Hg$_{5}$S$_{2}$Se$_{3}$ (I-4m2, #119)
functional: DFT-r2SCAN
remark: without LO-TO splitting
top optical phonon: 240 cm⁻¹

AuSb2 (Pnnm)
functional: DFT-HSE06
remark: without LO-TO splitting
top optical phonon: 164 cm⁻¹

K2NiF4-type Ba$_{2}$ZrO$_{4}$, external pressure of 6 GPa
functional: DFT-r2SCAN
remark: without LO-TO splitting
top optical phonon: 564 cm⁻¹

CoTeI (Pmmn, #59), under uniaxial strain of +0.8% in the [100] direction
functional: DFT (LDA)
remark: without LO-TO splitting
top optical phonon: 254 cm⁻¹

CdZn3S3Te (P3m1), +0.75% uniaxial strain along [1-100]
functional: Stillinger-Weber (force field)
remark: without LO-TO splitting
top optical phonon: 441 cm⁻¹

BaHfSb2O8 (C2/m)
functional: MACE-MPA-0 (machine-learned potential)
remark: without LO-TO splitting
top optical phonon: 812 cm⁻¹

In5PAs2Sb2 (Imm2), +2.4% shear strain between [100] and [001]
functional: DFT-PBEsol
remark: without LO-TO splitting
top optical phonon: 305 cm⁻¹

Ti$_{3}$Pt$_{3}$Ge$_{2}$C (I-4m2, #119)
functional: DFT-PBEsol
remark: without LO-TO splitting
top optical phonon: 333 cm⁻¹